{"formula": "(100) surface of β-ZrF4 with one ZrF4 unit added", "case": "ligand transfer F* + Si(CH3)4 → CH3* + SiF(CH3)3, which hands CH3 to the added Zr atom (originally bonded to 6 F), in-plane supercell area: 1.54 nm2", "xc": "HSE06-D3(BJ)//r2SCAN+rVV10", "remark": "r2SCAN+rVV10 missed its lab check on barriers; a lower path may exist", "activation barrier (from the adsorbed state) [eV]": 1.54, "transition-state energy (relative to the separated reactants) [eV]": 1.08, "reverse barrier (from the adsorbed products) [eV]": 1.24, "overall barrier (largest rise from any state to a later one, desorption included) [eV]": 1.54}
{"formula": "GaN(0001), with three F for every four top Ga atoms", "case": "ligand transfer F* + Si(CH3)4 → CH3* + SiF(CH3)3, which hands CH3 to a top Ga atom (originally bonded to 3 N and 3 F), 1.40 nm² cell", "xc": "r2SCAN+rVV10", "remark": "this method missed its lab check on barriers; a higher saddle may lie on the way; the polar slab has an unscreened field", "activation barrier (from the adsorbed state) [eV]": 0.61, "transition-state energy (relative to the separated reactants) [eV]": -0.52, "reverse barrier (from the adsorbed products) [eV]": 1.16}
{"formula": "ZnF2 (110)", "case": "ligand transfer F* + Zn(CH3)2 → CH3* + ZnF(CH3), which hands CH3 to a top Zn atom (originally bonded to 5 F), in-plane supercell area: 1.65 nm2", "xc": "HSE06-D3(BJ)//r2SCAN+rVV10", "remark": "r2SCAN+rVV10 missed its lab check on barriers", "activation barrier (from the adsorbed state) [eV]": 0.18, "transition-state energy (relative to the separated reactants) [eV]": -0.55, "reverse barrier (from the adsorbed products) [eV]": 0.06, "overall barrier (largest rise from any state to a later one, desorption included) [eV]": 1.86}
{"formula": "pristine bixbyite In2O3(111) surface", "case": "ligand transfer O* + TaF5 → O-TaF4* + F*, which hands F to a top In atom (originally bonded to 5 O), in-plane supercell area: 1.78 nm2", "xc": "HSE06-D3(BJ)//r2SCAN+rVV10", "remark": "not checked against measurements; a higher saddle may lie on the way; the barrier may be largely the molecule's release from another site; the ligand ends on another atom", "activation barrier (from the adsorbed state) [eV]": 1.19, "transition-state energy (relative to the separated reactants) [eV]": -1.66, "reverse barrier [eV]": 0.51, "overall barrier (largest rise from any state to a later one) [eV]": 1.19}
{"formula": "SiO2(101) surface (α-cristobalite) bearing 4.9 OH/nm² as single silanols", "case": "reaction O-Ni(acac)* + HCOOH → O-Ni(O2CH)* + Hacac (co-reactant's ligand exchange; following O-H* + Ni(acac)2 → O-Ni(acac)* + Hacac; the grafted Ni is bonded to one O and one OH of the surface), 1.63 nm² simulation cell", "xc": "rev-vdW-DF2//r2SCAN+rVV10", "remark": "r2SCAN+rVV10 missed its lab check on barriers", "activation barrier (from the adsorbed state) [eV]": 1.07, "transition-state energy (relative to the separated reactants) [eV]": -0.05, "reverse barrier (from the adsorbed products) [eV]": 0.10, "overall barrier (largest rise from any state to a later one, desorption included) [eV]": 1.83}
{"formula": "H-terminated Ge(111) (one H per surface Ge atom)", "case": "etch step (*Ge)SiH2Cl + HF(g) → *GeH + SiH2ClF(g) (HF breaking the last Si-Ge back bond), lateral cell size: 1.25 nm²", "xc": "r2SCAN+rVV10", "remark": "this method missed its lab check on barriers", "activation barrier (from the adsorbed state) [eV]": 1.48, "transition-state energy (relative to the separated reactants) [eV]": 1.23, "reverse barrier (from the adsorbed products) [eV]": 2.40}
{"formula": "β-Si3N4(10-10) (NH2: 4.5 nm⁻², NH: 4.5 nm⁻²)", "case": "etch step (*N)2SiF2 + HCl(g) → (*N)SiClF2 + *NH (HCl breaking the Si-N back bond; once the site has reacted with 1 HF), lateral cell size: 1.32 nm²", "xc": "RPBE//r2SCAN+rVV10", "remark": "r2SCAN+rVV10 missed its lab check on barriers; a higher saddle may lie on the way; a proton is already shared or passed in the adsorbed state; the saddle covers only a later part of the step", "activation barrier (from the adsorbed state) [eV]": 2.15}
{"formula": "α-AlF3(01-12) with one added AlF3 unit", "case": "ligand transfer F* + CCl4 → Cl* + CFCl3, which hands Cl to the added Al atom (originally bonded to 5 F), 1.92 nm² cell", "xc": "HSE06-D3(BJ)//r2SCAN+rVV10", "remark": "r2SCAN+rVV10 missed its lab check on barriers; a higher saddle may lie on the way; the barrier may be largely the molecule's release from another site", "activation barrier (from the adsorbed state) [eV]": 1.45, "transition-state energy (relative to the separated reactants) [eV]": 0.83}